PBEsol+DMFT gives Ni2Ag4Ti2B in I4/mmm (in the Ti2Rh4Ni2B lattice) a largest lasting moment of a d shell in the paramagnet of 0.783 μB, a largest instantaneous moment of a d shell of 1.804 μB and a mass enhancement of the quasiparticles of 1.531.
LDA predicts that Ga4Se3S5 in P1 (-2.4% biaxial strain in the (001) plane) has an energy relative to the unstrained cell of 6.061 meV/atom and a mean in-plane stress, positive in tension of -1.965 GPa.
r2SCAN+rVV10 predicts that K3F2Br in Immm has a volume of 25 Å³ per atom.
vdW-DF3-opt2 predicts that TaTi2C2N in P3m1 has a formation energy of -1.2 eV per atom.
r2SCAN+D4 predicts that In8P7As in F-43m has an electron effective mass of 0.07 electron masses.
HLE17 predicts that Mg3Ge2CN6 in C2/m has an electron effective mass of 0.49 electron masses.
HSE06 predicts that Al2Cu2SSe3 in C2 has a formation energy of -0.9 eV per atom.
PET-OMat-S (machine-learned potential) predicts that Ga3Co2Nb3 in P-62m has a lowest optical phonon at the zone centre (negative if imaginary) of 114.8 cm⁻¹.
SOGGA gives Ga3AlSb4 in Amm2 (+2.4% uniaxial strain along [001]) a lowest optical phonon at the zone centre (negative if imaginary) of 39.67 cm⁻¹.
PBEsol predicts that ZrTaN2 in Pmc21 (remark: without LO-TO splitting) has a highest zone-center phonon of 609 cm⁻¹.
PET-OMAD-S (machine-learned potential) gives V3Ni in Pm-3n a volume of 12 Å³ per atom.
r²SCAN gives CaSiN2 in I-42d a formation energy of -1.4 eV per atom.